DFT results

[HSEsol] Hf4S12SnZr, ultrathin sheet: ionization potential = 7.04 eV